First-principles data

- alpha-NbO2 (space group I41/a), (100) surface: r²SCAN+rVV10 surface energy γ 1.3 J/m²
- FeCr2Te4 (space group C2/m), (30-1) surface: r2SCAN surface energy γ 0.4 J/m²
- rhombohedral ZnAlSbTe(11-20) surface (space group R3m, no. 160): r²SCAN+rVV10 surface energy γ 0.6 J/m²
- KCoPt2O6 (space group P-31m), (0001) surface, another cut, no spin: r²SCAN+U (remark: may be polar) surface energy γ 0.8 J/m²
- schafarzikite-type zinc antimonite(210) surface: r²SCAN+rVV10 surface energy γ 0.6 J/m²
- tetragonal La-Lu-Pd compound LaLu3Pd2(110) surface (space group P4/mmm, no. 123): r2SCAN surface energy γ 1.0 J/m²
- Ti3Nb2C3N2 (space group P63mc), (10-12) surface: r2SCAN surface energy γ 2.6 J/m²
- trigonal strontium indium gallium arsenide (Sr2In3GaAs4) (space group P3m1, no. 156), (11-20) face: r2SCAN surface energy γ 0.8 J/m²
- tetragonal Lu-Y-Au compound LuY2Au6(110) surface (space group I4/mmm, no. 139): r2SCAN surface energy γ 1.0 J/m²
- Li2BaGeSe4 (space group I-42m), (101) surface: r²SCAN+rVV10 surface energy γ 0.6 J/m²
- tetragonal zirconium silicide (Zr5Si4) (space group P41212, no. 92), (102) face: r2SCAN surface energy γ 2.0 J/m²
- Rb3ReO5 (space group P212121), (010) surface: r2SCAN surface energy γ 0.1 J/m²